First-principles data

With the Boltzmann equation for a metal (on r2SCAN's electron-phonon coupling, with PBEsol's spin-orbit correction), we obtain for Ta5VRe4 (space group P4/mmm) (spin-orbit: if heavy) a phonon-limited resistivity at 300 K in r2SCAN, with any correction for spin-orbit coupling of 4.70 μΩ cm, a phonon-limited resistivity at 300 K along the best direction of 3.93 μΩ cm, a ratio of the highest to the lowest resistivity by direction of 1.97, a mean free path of electrons at 300 K in r2SCAN, with any correction for spin-orbit coupling of 38.3 nm, a Drude lifetime of the electrons at 300 K in r2SCAN, with any correction for spin-orbit coupling of 46.4 fs and a resistivity at 300 K of a square wire 8 nm wide in r2SCAN, with any correction for spin-orbit coupling of 23.6 μΩ cm.

Calculations on Zr2Si2AsSe (space group P4mm, no. 99) (spin-orbit: if heavy) with phonons alone in r2SCAN, at 300 K yield a phonon-limited resistivity at 300 K in r2SCAN, with any correction for spin-orbit coupling of 26.39 μΩ cm and a mean free path of electrons at 300 K in r2SCAN, with any correction for spin-orbit coupling of 11.0 nm.

Calculations on Ni5CoS4 (space group C2, no. 5) (spin-orbit: if heavy) with phonons alone in r2SCAN, at 300 K yield a phonon-limited resistivity at 300 K in r2SCAN, with any correction for spin-orbit coupling of 27.70 μΩ cm and a mean free path of electrons at 300 K in r2SCAN, with any correction for spin-orbit coupling of 7.6 nm.

Calculations on La2Zn5Si3 (space group P4mm, no. 99) (spin-orbit: if heavy) with phonons alone in r2SCAN, at 300 K yield a phonon-limited resistivity at 300 K in r2SCAN, with any correction for spin-orbit coupling of 30.75 μΩ cm and a mean free path of electrons at 300 K in r2SCAN, with any correction for spin-orbit coupling of 12.0 nm.

Calculations on Sc2B2Se (space group P-6m2, no. 187) (spin-orbit: if heavy) with phonons alone in r2SCAN, at 300 K yield a phonon-limited resistivity at 300 K in r2SCAN, with any correction for spin-orbit coupling of 19.34 μΩ cm and a mean free path of electrons at 300 K in r2SCAN, with any correction for spin-orbit coupling of 8.0 nm.

Calculations on Sc3Sb2Te (space group Cmcm, no. 63) (spin-orbit: if heavy) with the Boltzmann equation for a metal (on r2SCAN's electron-phonon coupling, with PBEsol's spin-orbit correction) yield a phonon-limited resistivity at 300 K in r2SCAN, with any correction for spin-orbit coupling of 21.40 μΩ cm, a phonon-limited resistivity at 300 K along the best direction in r2SCAN, with any correction for spin-orbit coupling of 17.86 μΩ cm, a ratio of the highest to the lowest resistivity by direction in r2SCAN, with any correction for spin-orbit coupling of 1.34, a mean free path of electrons at 300 K in r2SCAN, with any correction for spin-orbit coupling of 12.1 nm, a Drude lifetime of the electrons at 300 K in r2SCAN, with any correction for spin-orbit coupling of 25.0 fs and a resistivity at 300 K of a square wire 8 nm wide in r2SCAN, with any correction for spin-orbit coupling of 39.8 μΩ cm.

With the Boltzmann equation for a metal (on r2SCAN's electron-phonon coupling, with PBEsol's spin-orbit correction), we obtain for Pt3B2 (space group R-3c, no. 167) (spin-orbit: if heavy) a phonon-limited resistivity at 300 K in r2SCAN, with any correction for spin-orbit coupling of 11.60 μΩ cm, a phonon-limited resistivity at 300 K along the best direction in r2SCAN, with any correction for spin-orbit coupling of 10.06 μΩ cm, a ratio of the highest to the lowest resistivity by direction in r2SCAN, with any correction for spin-orbit coupling of 1.25, a mean free path of electrons at 300 K in r2SCAN, with any correction for spin-orbit coupling of 18.1 nm, a Drude lifetime of the electrons at 300 K of 18.7 fs and a resistivity at 300 K of a square wire 8 nm wide in r2SCAN, with any correction for spin-orbit coupling of 32.6 μΩ cm.

With the Boltzmann equation for a metal (on r2SCAN's electron-phonon coupling, with PBEsol's spin-orbit correction), we obtain for TaIr2 (space group I4_1/amd, no. 141) (spin-orbit: if heavy) a phonon-limited resistivity at 300 K in r2SCAN, with any correction for spin-orbit coupling of 37.55 μΩ cm, a phonon-limited resistivity at 300 K along the best direction in r2SCAN, with any correction for spin-orbit coupling of 27.64 μΩ cm, a ratio of the highest to the lowest resistivity by direction in r2SCAN, with any correction for spin-orbit coupling of 4.80, a mean free path of electrons at 300 K in r2SCAN, with any correction for spin-orbit coupling of 7.1 nm, a Drude lifetime of the electrons at 300 K of 14.0 fs and a resistivity at 300 K of a square wire 8 nm wide in r2SCAN, with any correction for spin-orbit coupling of 41.1 μΩ cm.

Calculations on D022 TaNi3 (spin-orbit: if heavy) with the Boltzmann equation for a metal (on r2SCAN's electron-phonon coupling, with PBEsol's spin-orbit correction) yield a phonon-limited resistivity at 300 K in r2SCAN, with any correction for spin-orbit coupling of 9.87 μΩ cm, a phonon-limited resistivity at 300 K along the best direction in r2SCAN, with any correction for spin-orbit coupling of 9.05 μΩ cm, a ratio of the highest to the lowest resistivity by direction in r2SCAN, with any correction for spin-orbit coupling of 1.33, a mean free path of electrons at 300 K in r2SCAN, with any correction for spin-orbit coupling of 14.3 nm, a Drude lifetime of the electrons at 300 K in r2SCAN, with any correction for spin-orbit coupling of 26.8 fs and a resistivity at 300 K of a square wire 8 nm wide in r2SCAN, with any correction for spin-orbit coupling of 19.8 μΩ cm.

Calculations on HfSiAs (space group P4/nmm, no. 129) (spin-orbit: if heavy) with the Boltzmann equation for a metal (on r2SCAN's electron-phonon coupling, with PBEsol's spin-orbit correction) yield a phonon-limited resistivity at 300 K in r2SCAN, with any correction for spin-orbit coupling of 19.39 μΩ cm, a phonon-limited resistivity at 300 K along the best direction in r2SCAN, with any correction for spin-orbit coupling of 14.24 μΩ cm, a ratio of the highest to the lowest resistivity by direction in r2SCAN, with any correction for spin-orbit coupling of 4.93, a mean free path of electrons at 300 K in r2SCAN, with any correction for spin-orbit coupling of 8.9 nm, a Drude lifetime of the electrons at 300 K in r2SCAN, with any correction for spin-orbit coupling of 9.8 fs and a resistivity at 300 K of a square wire 8 nm wide in r2SCAN, with any correction for spin-orbit coupling of 30.5 μΩ cm.

Calculations on Sc3AlN (space group Pm-3m) (spin-orbit: if heavy) with phonons alone in r2SCAN, at 300 K yield a phonon-limited resistivity at 300 K in r2SCAN, with any correction for spin-orbit coupling of 22.53 μΩ cm and a mean free path of electrons at 300 K in r2SCAN, with any correction for spin-orbit coupling of 8.8 nm.

Calculations on NiZnAl4 (space group P4/mcc, no. 124) (spin-orbit: if heavy) with phonons alone in r2SCAN, at 300 K yield a phonon-limited resistivity at 300 K in r2SCAN, with any correction for spin-orbit coupling of 8.51 μΩ cm and a mean free path of electrons at 300 K in r2SCAN, with any correction for spin-orbit coupling of 12.7 nm.